Q: What does rev-vdW-DF2 give for Ni(CH2CHCH2)2 adsorbed on Ni-terminated δ-Ni2Si(100) (axes b < a < c) precovered with 7.6 H per nm² (1.05 nm² cell)?
A: The closest Ni(ads)–Si(surf) contact is 2.29 Å, the shortest bond from adsorbate Ni to surface Ni is 2.63 Å, the closest C(ads)–Ni(surf) contact is 2.03 Å, the longest C-C bond length in the adsorbate is 1.46 Å and the d_max(Ni-C) within the adsorbate is 2.13 Å.